DFT results

## Sc3PS2 (space group Immm)
r²SCAN results
lowest principal value of ρ_e-ph at 300 K from r2SCAN with any correction for spin-orbit interaction: 16.02 μΩ cm

## LaPd3S4 (space group Pm-3n), spin-orbit: if heavy
r²SCAN results
lowest principal value of ρ_e-ph at 300 K from r2SCAN with any correction for spin-orbit interaction: 79.04 μΩ cm
maximum-to-minimum directional resistivity ratio from r2SCAN with any spin-orbit coupling correction: 1.00
ρ_ph(77 K) from Ziman's formula (r2SCAN, with any SOC correction): 13.17 μΩ cm
d ln ρ_e-ph/dT at T = 300 K (r2SCAN, SOC-corrected where applicable): 0.367 % per K
Drude relaxation time at 300 K (r2SCAN, with any spin-orbit correction): 10.2 fs
intraband plasma energy at the r2SCAN level: 2.47 eV

## Sc3TiN4 (space group Cmmm)
r²SCAN results
lowest principal value of ρ_e-ph at 300 K from r2SCAN with any correction for spin-orbit interaction: 13.40 μΩ cm

## Ti2InC MAX phase
r²SCAN results
lowest principal value of ρ_e-ph at 300 K from r2SCAN with any correction for spin-orbit interaction: 8.65 μΩ cm

## YMgIn (space group P-62m)
r²SCAN results
lowest principal value of ρ_e-ph at 300 K from r2SCAN with any correction for spin-orbit interaction: 20.13 μΩ cm

## ScZrN2 (space group R-3m), spin-orbit: if heavy
r²SCAN results
lowest principal value of ρ_e-ph at 300 K from r2SCAN with any correction for spin-orbit interaction: 13.16 μΩ cm
maximum-to-minimum directional resistivity ratio from r2SCAN with any spin-orbit coupling correction: 1.07
ρ_ph(77 K) from Ziman's formula (r2SCAN, with any SOC correction): 0.74 μΩ cm
d ln ρ_e-ph/dT at T = 300 K (r2SCAN, SOC-corrected where applicable): 0.475 % per K
Drude relaxation time at 300 K (r2SCAN, with any spin-orbit correction): 8.5 fs
Drude plasma frequency from r2SCAN, SOC-corrected where applicable: 6.55 eV

## PdAsSe (space group P2_13)
r²SCAN results
lowest principal value of ρ_e-ph at 300 K from r2SCAN with any correction for spin-orbit interaction: 38.15 μΩ cm

## Li3Pd4Cu2 (space group P-3m1)
r²SCAN results
lowest principal value of ρ_e-ph at 300 K from r2SCAN with any correction for spin-orbit interaction: 7.01 μΩ cm